{"compound": "bare anatase TiO2(101)", "system": "F atom (bonded to Mo; F-Mo 1.84 Å; one of 2 alike) of intact adsorbed MoF6, coverage 0.86 per nm²", "method": "r2SCAN+rVV10", "remark": "at best metastable, as a reacted form is lower", "height h above the top non-H atom of the adsorbate-free slab [angstrom]": 3.3}
{"compound": "substitutional carbon (C_O) with additional fluorine near the a-HfO2/a-InGaZnO4 heterointerface", "system": "0.9 Å into the amorphous InGaZnO4 from interface 1", "method": "DFT-r2SCAN", "remark": "one site in one model; includes a wider rearrangement of the stack; an unsure charge correction; not checked against measurements", "detachment energy of fluorine as a free atom, with the charge state staying at +3 [eV]": 5.04, "binding energy E_b referenced to an isolated F atom, positive for a bound state, for the Fermi level at the conduction band minimum of amorphous InGaZnO4 [eV]": 4.74}
{"compound": "an Al vacancy near the interface of Si3N4 on the polar faces of Al0.25Ga0.75N", "system": "5.8 Å into the Al0.25Ga0.75N from interface 1, the metal face, (0001), of Al0.25Ga0.75N against Si3N4, at a site bonded to 4 N", "method": "DFT-HSE06", "remark": "one site in one model; the defect moves or rebonds away from this site; this method missed its lab check", "isotropic HFCC (14N) of the atom with the largest spin population, charge state +4 [MHz]": 30.6}
{"compound": "4H-SiC", "space_group": "P63mc", "system": "Si on C's site next to interstitial F, in its lowest form at each charge", "method": "DFT-r2SCAN", "remark": "not checked against measurements", "V_rel (q = +1, E_F = VBM) [Å3]": 22.8, "relaxation volume at charge +1, Fermi level at the bottom of the conduction band [Å3]": 23.2, "biaxial strain coefficient of the formation energy ((001) plane, tensile strain positive) in charge state +1, Fermi energy at the valence-band maximum [meV/%]": -521, "dE_f/dε for uniaxial stress ∥ [100] (ε > 0 in tension, q = +1, E_F = E_VBM, min. over orientations) [meV/%]": -222, "max ∂E_form/∂ε for [100] uniaxial stress, tension positive, maximum taken over orientations, charge state q = +1, ε_F = VBM [meV/%]": -202}